Calculated properties

Crystal & Symmetry & Case & Functional & Remark & Result \\
\hline
In-Ga-O in the amorphous phase (In:Ga at. ratio 1:1) & - & In atom (bonded to 6 O at 2.09 to 2.27 Å), defect-free, melt-quenched sample 3 & r2SCAN with semicore states & such values missed their lab check, which had only other elements; a learned potential made the glass & ¹¹⁵In quadrupole coupling C_Q (eQV_zz/h) 207 MHz \\
amorphous phase of In-Ga-Zn-O with 4:1:1 cation stoichiometry & - & Ga atom (bonded to 4 O; 3.68 Å from the defect) at interstitial H (charge -1; as a hydroxyl; nearest metals Zn at 2.5 Å, In at 2.8 Å, In at 2.8 Å, Ga at 3.0 Å and Ga at 3.1 Å) & LAK on r2SCAN geometries & such values missed their lab check; a learned potential made the glass; it may ionize in a larger cell; metals trap two of the electrons, and in HSE06 such forms are almost never as stable as charge +1 & ⁷¹Ga quadrupole coupling C_Q (eQV_zz/h) 22.5 MHz \\
amorphous Al2O3 with 7.2 OH per nm² & - & reaction O-H* + Hf(NMe2)4 → O-Hf(NMe2)3* + HNMe2 (Hf(NMe2)4 = tetrakis(dimethylamido)hafnium) at a full inhibitor layer of acetylacetone (enol) (bound by Hacac + OH* → C5H7O2* + H2O; 3.6 per nm²), less one molecule per cell,, 1.11 nm² cell, gas at 10 Pa & transition-state theory on optB88-vdW//r2SCAN+rVV10 & not checked against measurements; an unconfirmed saddle; one patch of a glass that a learned potential made; the slab has a lower form; with estimated vibrations & Ea(from adsorbed state, 250 °C) in the Arrhenius rate law 1.40 eV; log k (base 10, k in s⁻¹) for the surface reaction from the adsorbed state at 250 °C -6.0; log10 kr (reverse reaction, kr in s⁻¹) at 250 °C 11.3; log10 of the reaction probability at 250 °C -15.8 \\
β-Ga2O3:Br (C2/m) with [Br] = 3.2×10²¹ cm⁻³ (5.56% of the O sites) & - & periodic array of neutral dopants, site beside 3 Ga (1 of them tetrahedral), at the undoped r2SCAN lattice, no spin-orbit coupling & TASK on r2SCAN geometries & not checked against measurements; forms that distort the whole host were lower & EV(doped) − EV(undoped) with the host cores aligned 0.285 eV; unfolded weight at the valence band edge Ev 62 %; atom-projected weight of Br at the valence band edge EV 23 %; conduction-band shift ΔEc relative to the undoped crystal, aligned at the host cores -0.136 eV; spectral weight retained by the conduction band edge 90 %; Br contribution to the conduction band minimum 1.7 % \\
Rh–Ir pair (neutral atoms, isolated) & - & head-on approach along the lowest potential curve found, at the stated c.m. energy & scalar-relativistic MP2 & not checked against measurements; lacks spin-orbit coupling, which matters here; far from CCSD(T), as second order isn't enough & distance of closest approach r0 at E = 1 eV 1.732 Å; distance of closest approach r0 at E = 3 eV 1.680 Å; distance of closest approach r0 at E = 10 eV 1.564 Å \\
aluminum nitride (AlN) & - & C at an interstitial site (C(i)), spin magnetic moments of 2 and 1 μB in charge states 0 and -1, respectively, metastable in charge state 0 & r2SCAN meta-GGA & the spin is unsure; such barriers missed their lab check, and real ones can be far lower & classical barrier to electron trapping by the defect in charge state 0, from configuration-coordinate curves 0.11 eV; Eb (Marcus), electron capture, q = 0 0.13 eV; hole capture barrier Eb (classical, CCD, initial charge state q = -1) 1.95 eV; Eb (Marcus), hole capture, q = -1 0.92 eV \\
hydroxylated (001) surface of anatase TiO2, carrying 4.7 terminal OH per nm², with 3.1 HF per nm² adsorbed & - & 1.28 nm² slab cell & HSE06//r2SCAN+rVV10 & - & surface-modification-induced change in vacuum level relative to the electrostatic potential at the slab center -0.14 eV \\
wurtzite GaN with Be on 4.17% of the cation sites and Sn on 4.17% of the cation sites & - & stress-free, one quasi-random Ga44Be2Sn2N48 cell & r2SCAN+rVV10 & - & mean net Bader charge of Ga 1.66 e; mean net Bader charge of Be 1.73 e; mean net Bader charge of Sn 2.04 e; mean net Bader charge of N -1.68 e \\
ZrO2 & Pca21 & Er on Zr's site, with the pure elements as reservoirs & HSE06 hybrid DFT & a hybrid suits this metal reservoir poorly; the guest's 4f shell is frozen; not checked against measurements & defect formation energy with EF halfway between the VBM and CBM 0.75 eV; favoured charge state with the Fermi energy at the middle of the band gap -1 e; E_f(q = +1, EF = E_VBM) 1.80 eV; E_f(q = -1, EF = E_VBM) 3.51 eV \\
baddeleyite-type hafnium oxide & - & O vacancy, three-coordinate oxygen site, charge state 0, defect density 1 × 10^20 cm^-3, orientationally averaged & HSE06 (partly with r2SCAN force constants) + T-matrix and Boltzmann transport & the same calculation in r2SCAN missed its lab check; the host's anharmonic force constants fit less well than usual; a lower structure may have been missed; this charge state may not be the stable one & 200 K lattice thermal conductivity 17.6 W m⁻¹ K⁻¹; 400 K lattice thermal conductivity 8.71 W m⁻¹ K⁻¹; 600 K lattice thermal conductivity 5.99 W m⁻¹ K⁻¹ \\
Mo & Im-3m & free-standing 0.86 nm diameter [111] nanowire, 10 atoms per repeat & PBEsol + non-self-consistent spin-orbit coupling on rescaled r2SCAN geometries & functionals differ widely on its moments & electronic density of states at the Fermi energy, N(EF) 1.48 states/(eV atom) \\
gas-phase dissociative electron attachment e⁻ + GeMeBr2 → GeMeBr + Br⁻ & - & - & r2SCAN-D4//ωB97X-D3(BJ) & not checked against measurements & thermodynamic threshold energy at 0 K -1.02 eV \\
amorphous SiOₓ with x = 1.75 (modelled as Si40O70) & - & reaction Si-O + H2O → Si-OH + H-O of one molecule with one Si-O bond, at one 1.63 Å bond picked as typical, with the attacked Si bonded to 4 O, and the leaving O to 2 Si at an angle of 139° to the bond & PBE0-D3(BJ) on r2SCAN+rVV10 geometries & not checked against measurements; the glass is a bond-switching model & energy of the unreacted molecule adjacent to the bond vs. the isolated molecule and guest-free glass -0.52 eV \\
amorphous SiO2 with 4.1 OH per nm² & - & reaction O-H* + HfCpCl3 → O-HfCl3* + CpH (HfCpCl3 = trichloro(cyclopentadienyl)hafnium) at a full inhibitor layer of bis(dimethylamino)dimethylsilane (bound by SiMe2(NMe2)2 + H* → SiC4H12N* + C2H7N; 2.1 per nm²), 1.45 nm² cell & rev-vdW-DF2//r2SCAN+rVV10 & not checked against measurements; an unconfirmed saddle; one patch of a glass that a learned potential made; the slab has a lower form & ETS relative to the separated reactants 1.46 eV; activation barrier from the adsorbed state 2.17 eV; increase in TS energy caused by the inhibitor, relative to the uninhibited surface, each at its best site 1.29 eV \\
GaAs(110) with adsorbed OH (one per top Ga) and H (one per top As) & - & reaction O-H* + Hf(NMe2)4 → O-Hf(NMe2)3* + HNMe2 (first ligand exchange), in-plane supercell area 1.35 nm² & HSE06-D3(BJ)//r2SCAN+rVV10 & r2SCAN+rVV10 missed its lab check on barriers; a barrierless path may exist; a lower path may exist & activation energy from the adsorbed state 0.04 eV; ETS relative to separated reactants -1.26 eV; activation energy of the reverse reaction starting from the adsorbed products 0.80 eV; overall energy barrier including desorption (largest rise from any state to a later one) 0.57 eV \\
Cs–Ta pair (neutral atoms, isolated) & - & lowest-lying state found, unrestricted orbitals & scalar-relativistic r2SCAN & - & number of unpaired electrons (nα − nβ) at r = 2.8 Å 4 \\
beta-silicon nitride & - & defect pair of a N vacancy and C incorporated on the Si sublattice (VN–CSi), charge +3, Cs symmetry, local vibrational mode: the 2nd highest of 2 & r2SCAN meta-GGA & - & harmonic isotope shift ν(¹³C) − ν(¹²C) for substitution of the defect C atom -28.3 cm⁻¹ \\
the gas-phase silylation Al(CH3)3 + SiH4 → Al(SiH3)(CH3)2 + CH4 & - & - & CCSD(T)//ωB97X-D3(BJ) & not checked against measurements & 298 K reaction enthalpy -2.9 kJ/mol \\
a-HfO2 on a-InGa3Zn2O8 & - & Hf atom (bonded to 7 O at 2.08 to 2.29 Å; 4.8 Å into the amorphous HfO2 from the interface) in a stack & r2SCAN ΔSCF on HSE06 geometries & atoms' shifts narrowly missed their lab check; one small model of the interface; the frozen core made Hf's shifts 21% too large in test molecules & Hf 4f core-electron binding energy shift (ΔCEBE), with the a-HfO2 interior average set to zero -0.13 eV \\
gaseous AlH2(NiPr2) & - & name: (diisopropylamido)dihydridoaluminium & binary-encounter-Bethe (BEB) theory on Hartree-Fock orbitals with an ωB97M-V threshold & not checked against measurements & total electron ionization cross section at 70 eV 21.6 Å²; total electron ionization cross section at 100 eV 20.9 Å²; total electron ionization cross section at 200 eV 16.4 Å²; total electron ionization cross section at 500 eV 9.55 Å²; total electron ionization cross section at 1000 eV 5.76 Å² \\
(benzene)(1,3-cyclohexadiene)ruthenium adsorbed on W(110), with half a layer of O in threefold hollows (2×1) & - & molecular adsorbate, areal density 0.88 nm⁻² & r2SCAN+rVV10 & at best metastable, as a reacted form is lower in r2SCAN+rVV10 & shortest H-W bond length between adsorbate and surface 2.47 Å; largest Δd(Ru-C) on adsorption 0.022 Å; largest Δd(C-H) on adsorption 0.017 Å; largest change in C–C bond distance upon adsorption -0.012 Å \\
polar orthorhombic (Pca21) Hf0.5Zr0.5O2 with N on 1.56% of the anion sites and F on 1.56% of the anion sites & - & 0 GPa, Hf16Zr16O62NF quasirandom supercell, single configuration & DFT (PBEsol) & - & εr^S (static, mean) 24.0; εaa(0) at fixed strain, a being the long axis 21.2; ε22^S (static) 26.0; static dielectric constant along the polar c axis at fixed strain 24.7 \\
reaction Ru(C6H6)(chd)* + O* → Ru(cyclo[CCHCHCHCHCH])(chd)* + OH* on Ru(10-15) & - & chd: 1,3-cyclohexadiene & harmonic transition-state theory on r2SCAN+rVV10//rev-vdW-DF2 & the same calculation in rev-vdW-DF2 missed its lab check on barriers & log10 of the forward reaction rate per site in s⁻¹ at unit coverages and 200 °C 0.3; log10 of the forward reaction rate per site in s⁻¹ at unit coverages and 300 °C 2.7; log10 of the forward reaction rate per site in s⁻¹ at unit coverages and 400 °C 4.3; 300 °C reverse rate constant per site at unit coverages, log10(k/s⁻¹) -11.8 \\
InGaZnO4 (amorphous, low density, 4.75 g/cm³) & - & O atom (bonded to 2 In and 1 Ga; 3.30 Å from the defect) at an O vacancy (charge +2; the missing O was bonded to 3 In; nearest metals In at 2.4 Å, In at 2.6 Å, In at 2.9 Å, Zn at 3.1 Å and In at 4.0 Å) & LAK on r2SCAN geometries & such values missed their lab check; a learned potential made the glass & ¹⁷O NMR quadrupolar coupling parameter C_Q 4.98 MHz \\